Calculated properties

1. intermediate of the gas-phase reaction Hf(CH3O)3Cp + SiH(OSiH3)3 → HfH(CH3O)2Cp + Si(OCH3)(OSiH3)3, singlet, with both the old and the new bonds; second reactant: a molecular model of a hydride; surface modeled: silica: ωB97X-D3(BJ) entropy at 298 K and 1 bar relative to the separated reactants -232.4 J/(mol K), Hf-Si distance (additional bond between the two reactants) 3.09 Å, Hf-Si Mayer bond order (additional bond between the two reactants) 0.14, total Hirshfeld charge on the first reactant's atoms 0.25 e
2. hafnon (hafnium(IV) silicate), Zn_Hf center, charge -1, spin 1/2, about Cs symmetry, nucleus: O with 1 Si at 1.63 Å and 2 Hf at 2.12 to 2.30 Å, 2.64 Å from the atom with the most spin, mean of 2 alike: PBEsol on HSE06 geometries (remark: this charge is never the stable one) isotropic ¹⁷O hyperfine coupling a -3.80 MHz, axial ¹⁷O hyperfine coupling b (A∥ = a + 2b) -8.55 MHz, quadrupole coupling eQVzz/h of ¹⁷O -2.38 MHz, net spin on the atom (in its Voronoi cell) 0.053 electrons
3. Mo(acac)3 adsorbed on O-precovered Mo(110) (6.8 O/nm²), 1.75 nm² cell, acac: acetylacetonate: rev-vdW-DF2 net Bader charge on the adsorbate -2.07 e, work function change on adsorption -1.30 eV, highest harmonic wavenumber of the adsorbate 3115 cm-1
4. product complex for the gas-phase ligand-exchange reaction GaF₃ + SiCl(CH₃)₃ → GaClF₂ + SiF(CH₃)₃, singlet state: ωB97M-V//ωB97X-D3(BJ) (remark: not checked against measurements) enthalpy at 298 K relative to the separated reactants -155.3 kJ/mol
5. intermediate in the aqueous oxidation of the Si-Si bond of SiH3-SiH3 (a cluster model of silicon) by H2O2, 2 further explicit waters, etchant at 1 mol/L, multistep oxidation; at this point: with the bond whole: B3LYP-D4/C-PCM Si-Si distance (bond to the leaving group) 2.351 Å
6. H₂* → 2 H* on the (110) facet of IrAl, Al/Ir-terminated and precovered with 2.9 N(CH₃)₂ per nm², slab area 1.02 × 10⁻¹⁴ cm² per cell: harmonic transition-state theory on RPBE//rev-vdW-DF2 (remark: the saddle is mainly another motion than the bond's breaking) log10 of the forward rate constant in s⁻¹ (200 °C) 8.6, log10 of the forward rate constant in s⁻¹ (300 °C) 9.2, log10 of the forward rate constant in s⁻¹ (400 °C) 9.6, log10 of the backward rate constant in s⁻¹ (300 °C, per site at unit coverages) 0.4, log10 of the reaction probability per collision from the gas (300 °C, if the layer doesn't block it) -3.3
7. aqueous cleavage of the Si-O bond of Si(OH)3-OC(O)CH3 (a cluster model of deposited SiO2) by HF with H3O⁺, explicit solvation by 3 extra waters, 1 molar etchant in preassociated form, associative channel: r2SCAN-D4/SMD//B3LYP-D4 (remark: this method missed its lab check; the change with temperature is unreliable) log10 of the Eyring rate per bond in s⁻¹ (80 °C, 1 mol/L of preassociated etchant) 4.7
8. one additional O atom incorporated in an amorphous Ti₄₇N₃₃O₂₀ matrix, ensemble average over cells: r2SCAN on a learned potential's geometries (remark: a learned potential made the glass; too high, as those sites weren't relaxed in DFT) median energy of its other sites above the most stable 2.89 eV
9. (101) face of α-cristobalite (SiO₂) bearing 4.9 single silanols (≡Si–OH) per square nanometre, reaction O-SiMe(NMe2)2* + NH3 → O-SiMe(NH2)(NMe2)* + HNMe2 (co-reactant's ligand exchange; following O-H* + SiMe(NMe2)3 → O-SiMe(NMe2)2* + HNMe2; the grafted Si is bonded to one O of the surface), simulation box cross-sectional area: 1.63 nm2: r2SCAN+rVV10 (remark: not checked against measurements) adsorption energy before reaction (negative if bound) -0.67 eV, reaction energy (from the separated reactants to the separated products) 0.01 eV, reaction energy (from the separated reactants to the separated products, at the best site found) -0.09 eV, reaction energy (from the separated reactants to the adsorbed products, before desorption) -0.41 eV, desorption energy of the gaseous product 0.42 eV
10. non-crystalline Ga-Zn oxide of metal composition Ga:Zn = 2:1, Ga atom (bonded to 4 O; 3.27 Å from the defect) at interstitial H (charge -1; as H on metal; nearest metals Ga at 1.6 Å, Ga at 2.7 Å, Zn at 3.0 Å, Zn at 3.0 Å and Ga at 3.1 Å): LAK on r2SCAN geometries (remark: such values missed their lab check; a learned potential made the glass; usually not the lowest form at this charge) quadrupole coupling C_Q of ⁷¹Ga 13.2 MHz
11. Y,H-codoped polar orthorhombic ZrO₂ (Pca2₁) with Y on 6.25% of cation sites and H on 3.12% of anion sites, fully relaxed, single Zr₃₀Y₂O₆₂H₂ SQS: r2SCAN+rVV10 (remark: not checked against measurements) mean optical permittivity 5.01
12. a-InGaZnO₄ (cooling rate 3 K/ps), Ga atom (bonded to 4 O; to 5 O without the defect; 2.75 Å from the defect) at an O vacancy with one H 3.7 Å away (charge -1; as H on metal; the missing O was bonded to 1 In, 1 Ga and 2 Zn; the metals nearest to the vacant site are Ga at 1.2 Å, Ga at 1.7 Å, Ga at 2.8 Å, Zn at 3.0 Å and In at 3.3 Å): LAK on r2SCAN geometries (remark: such values missed their lab check; a learned potential made the glass; it may ionize in a larger cell; metals trap two of the electrons, and in HSE06 such forms are almost never as stable as charge +1) quadrupole coupling C_Q of ⁷¹Ga 14.2 MHz
13. aminated (001) surface of monoclinic HfO₂ with 3.8 bridging NH₂ and 3.8 bridging OH groups per nm², Mo atom (bonded to 2 O and 2 Cl, and to O of the surface) of intact adsorbed MoO2Cl2, 0.95 nm⁻² coverage: PBEsol ΔSCF on r2SCAN+rVV10 geometries (remark: not checked against measurements; the surface is metastable, as it has a lower form; less sure, as electrons probably drifted into a level that the hole pulls down; less sure for a transition metal in a compound) core-level Mo 3d5/2 binding-energy shift (relative to Mo bonded to 2 O and 2 Cl in gaseous MoO2Cl2) -2.80 eV
14. Ni-doped (101̄3)[12̄10] symmetric tilt grain boundary in hcp Ru, substituted for Ru, areal solute concentration 1.5 atoms/nm²: LAK + Landauer transport (remark: the same calculation in r2SCAN missed its lab check on pure metals' clean boundaries; may not be converged) specific resistance added to the clean boundary's 0.027 fΩ m², specific resistance 0.345 fΩ m², mean electron reflection probability 38.0 %, Landauer conductance per area 1.100 ×10¹⁵ S/m²
15. vacant O site in amorphous In–Ga–Sn oxide (In:Ga:Sn = 4:1:1): DD-PBE0 (remark: a learned potential made the glass; not checked against measurements) standard deviation over sites of the lowest single-hop barrier (charge +2, the vacancy moves) 0.43 eV
16. pseudomorphic Si0.5Ge0.5 on Si(001), Si atom (bonded to 3 Si at 2.34 to 2.35 Å and 1 Ge at 2.38 Å; 4.6 Å from the defect's centre; 7.7 Å into the Si0.5Ge0.5 from the other interface) at interstitial H (charge -1; 7.9 Å into the Si0.5Ge0.5 from the interface) in a stack: HSE06 (remark: one small model of the interface) intrinsic-atomic-orbital (IAO) charge of Si (ground state) 0.01 e
17. an As dangling bond (backed by two Ga and one As) with added NH2 near the interface of Al2O3 on As-terminated GaAs(001), 1.2 Å into the GaAs from interface 2, the lower As-terminated (001) face of GaAs against Al2O3: HSE06 (remark: one site in one model; the site was built around H, so may be tight; a lower structure may be missing; the passivant also bonds to other atoms; not checked against measurements) passivation reaction energy (negative if exothermic) exchanging atoms with N2 molecules and H2 molecules (Fermi level at mid-gap of GaAs) -0.31 eV, passivation reaction energy (negative if exothermic) from NH3, releasing 1/2 H2 (Fermi level at mid-gap of GaAs) 0.80 eV
18. beta-trisilicon tetranitride, V_N-C_Si complex, at the N site with 3 Si neighbors (average distance 1.73 Å), spin moment 0 μB in the +1 charge state and 1 μB in the 0 charge state: DD-r2SCAN transition level above valence band (+1/0) 3.55 eV, transition level below conduction band (+1/0) 3.40 eV
19. non-crystalline In-Ga oxide of metal composition In:Ga = 1:5, O atom (bonded to 1 In and 2 Ga; 1.66 Å from the defect) at an O vacancy (charge +2; the missing O was bonded to 3 Ga; nearest metals Ga at 1.4 Å, Ga at 2.2 Å, Ga at 2.4 Å, Ga at 3.4 Å and Ga at 3.5 Å): LAK on r2SCAN geometries (remark: such values missed their lab check; a learned potential made the glass; the structure isn't a minimum in HSE06; includes a lasting rearrangement of the glass) quadrupole coupling C_Q of ¹⁷O 6.09 MHz
20. Pd₂Si (dipalladium silicide) (No. 189), Cr diffusion via vacancies, on the Pd sublattice, in a pair with one Pd vacancy: r2SCAN (remark: not checked against measurements; activation energies built on it missed their lab check) migration barrier (within the (001) plane) 1.06 eV, upper bound on the migration barrier (in all three dimensions) 1.28 eV, top of the highest hop in which the guest moves (above the lowest guest-vacancy pair) 0.93 eV
21. gas-phase protolysis Ni(tmeda)Cl2 + CH3CH(CH3)OH → Ni(CH3CH(CH3)O)(tmeda)Cl + HCl, tmeda: tetramethylethylenediamine: collision-limit rate theory on r2SCAN-D4//ωB97X-D3(BJ) (remark: the same calculation in ωB97M-V missed its lab check on rates; no saddle was found, and the real rate may be far lower) log10 of an upper bound on the rate constant in cm³ molecule⁻¹ s⁻¹ (100 °C, high-pressure limit) -24.2, log10 of an upper bound on the rate constant in cm³ molecule⁻¹ s⁻¹ (200 °C, high-pressure limit) -21.5, log10 of an upper bound on the rate constant in cm³ molecule⁻¹ s⁻¹ (300 °C, high-pressure limit) -19.8, log10 of an upper bound on the rate constant in cm³ molecule⁻¹ s⁻¹ (400 °C, high-pressure limit) -18.6
22. six-coordinated surface site of GaF₃(011̄2), reaction Ga(NMe2)* + F* + Ga(NMe2)3(g) → Ga(NMe2)2* + GaF(NMe2)2(g) at a top Ga atom (originally bonded to 6 F), periodic surface cell, 2.01 nm² in area: r2SCAN+rVV10 (remark: not checked against measurements; a state may be metastable) reaction energy of the ligand's uptake -0.33 eV
23. one additional Br atom incorporated in an amorphous Ti₃₇Al₂₇C₃₆ matrix, average over structural realizations, tunnelling omitted: r2SCAN + harmonic transition-state theory (remark: not checked against measurements; a most stable site has a host atom moved to another place, and a lower one may have been missed; mostly host atoms move at a saddle, so the prefactor is poor; a site's energy may be too low, if the glass itself settled; the chain of hops may not join up in DFT; the glass itself settled at a site, which makes this unsure; for H in metallic glasses such barriers are mostly above the measured ones; a learned potential made the glass; may be off by several orders of magnitude) log10 of the diffusivity in m²/s (25 °C) -64.8, log10 of the diffusivity in m²/s (100 °C) -53.2, log10 of the diffusivity in m²/s (400 °C) -32.6
24. monolayer of MoS2, then modified (S replaced by Cl: 8.6 per nm²), recoil ejection of MoCl from the surface, kick along the outward normal to the group MoCl as a whole with ligands that it shared with its neighbours, which has 3 Mo-S, 2 Mo-Cl and 2 Cl-Mo bonds to the surface and whose Mo lies 1.97 Å below the highest atom, 1.40 nm² cell at 0 K: RPBE on r2SCAN geometries (remark: not checked against measurements) frozen-atom removal energy (to take neutral MoCl far away with every atom frozen) 7.80 eV
25. bare monoclinic ZrO2(-111), surface Zr atom (bonded to 6 O, and to O of the adsorbate; 1.2 Å below the adsorbate-free surface's top heavy atom) beside reacted SiMe3(OH) (split into C3H9OSi (on Zr) and H (on O)), coverage 0.75 per nm²: r2SCAN ΔSCF on r2SCAN+rVV10 geometries (remark: its lab check passed, but had no case like this; its calibration, in a metal, may not carry over; other products may be lower; less sure for a transition metal in a compound) core-level Zr 3d5/2 binding energy (from the vacuum level of the adsorbate-free surface, calibrated to one measured line) 186.50 eV
26. Ga₇AlAs₈ (No. 216), Sr_Ga center, ordered alloy, 24g, As×4 at 2.46 Å on average: r2SCAN distance from the Sr atom to its nearest neighbour, As (charge 0) 2.83 Å, displacement of the Sr atom from the lattice site (charge 0) 0.90 Å, distance from the Sr atom to its nearest neighbour, As (charge -1) 2.85 Å, displacement of the Sr atom from the lattice site (charge -1) 0.63 Å
27. NH₂/H-terminated Si(100)-(2×1) (one of each per dimer, all NH₂ on the same side of the dimer row), surface N atom (bonded to 2 H, and to Si of the adsorbate; donating an H bond to N; 1.3 Å above the adsorbate-free surface's top heavy atom) beside reacted Si2H6 (split into H5NSi (with NH2 from the slab, with no bond to the surface) and SiH3 (on Si)), 0.85 nm⁻² coverage: HSE06 ΔSCF on r2SCAN+rVV10 geometries (remark: its lab check passed, but had no case like this; other products may be lower) core-level N 1s binding energy (from the vacuum level of the adsorbate-free surface, calibrated to one measured line) 402.41 eV
28. GaN(101̄0) with each surface Ga terminated by one F and each surface N by one H, etch step *Ga + *NH2 + HF(g) → *Ga-F + NH3(g) (HF turning NH2 into NH3; once the site has reacted with 1 HF), simulation box with 0.99 nm² in-plane area: HSE06-D3(BJ)//r2SCAN+rVV10 (remark: not checked against measurements; a higher saddle may lie on the way; the saddle covers only a later part of the step) activation barrier (from the adsorbed state) 1.22 eV, transition-state energy (relative to the separated reactants) 0.65 eV
29. diamond (carbon), W_C center, spin magnetic moments of 0 and 1 μB in charge states -2 and -3, respectively: HISS (remark: an unsure charge correction; such barriers missed their lab check, and real ones can be far lower) classical capture barrier from the configuration-coordinate curves (electron capture at charge -2) 0.00 eV, Marcus capture barrier (electron capture at charge -2) 0.00 eV
30. the reaction CH3N(CH2)CH3* → CH3N(CH2)CH2* + H* on Al/Cu-terminated η2-CuAl(001) (axes b < c < a): RPBE//rev-vdW-DF2 activation barrier from the adsorbed reactant 1.55 eV
31. interstitial-type C defect near the boundary of non-crystalline HfO₂ on non-crystalline InGaZn₄O₇, 4.5 Å into the amorphous InGaZn4O7 from interface 2, bonded to 3 O at charge +4, bonded to 1 Ga + 2 O at charge +2: HSE06 (remark: one site in one model) net spin moment (charge state +4) 0.00 μB, length of the C atom's shortest bond, to O (charge state +4) 1.246 Å, intrinsic atomic orbital (IAO) charge of the C atom (charge state +4) 0.72 e
32. amorphous 10:1:1 indium-gallium-zinc oxide, O atom (bonded to 2 In and 1 Ga; 2.75 Å from the defect) at interstitial H (charge +1; as a hydroxyl; nearest metals Zn at 2.5 Å, In at 2.7 Å, In at 2.8 Å, In at 2.8 Å and In at 3.4 Å): LAK on r2SCAN geometries (remark: such values missed their lab check; a learned potential made the glass) quadrupole coupling C_Q of ¹⁷O 4.45 MHz